compound, case, theory, work function [eV]
LaRu2Sb2, "(101) slab, thickness ≈ 8 Å, indices referred to the ordered cell, P substituted for the outermost Sb", HSE06, 4.39
CaIr2B2, "(010) slab, thickness ~9 Å, Mg replacing the outermost Ca atoms", PBEsol, 5.05